a-InGaZnO4 (6.9 OH/nm²), reaction O-H* + BCl3 → O-BCl2* + HCl (first ligand exchange), 1.16 nm² cell; r2SCAN+rVV10 (remark: one patch of a glass that a learned potential made); calculated E_gap (thin slab, incl. surface states, before reaction) 1.87 eV
Cl-covered Si0.5Ge0.5(100) surface (2×1, 1 Cl on each dimer atom), etch step (*Ge)(*Si)(*SiCl)GeCl + Cl2(g) → (*Si)(*SiCl)GeCl2 + *GeCl (Cl2 breaking the Ge-Ge back bond), at the Ge that starts bonded to Cl at 2.16, Si at 2.40, Si at 2.47 and Ge at 2.44 Å, whose 2.44 Å bond breaks, 1.22 nm² cell; HSE06-D3(BJ)//r2SCAN+rVV10 (remark: its k-points omit Γ, so the gap may be too wide; one random arrangement of the alloy); calculated electronic gap of the starting thin slab model, counting surface states 1.89 eV; E_HOMO − E_vac of the slab before reaction -6.61 eV; LUMO level of the slab before the etch step (E_vac = 0) -4.72 eV; calculated E_gap (thin slab, incl. surface states, TS) 0.63 eV; calculated electronic gap of the thin slab model with surface-bound products, counting surface states 1.94 eV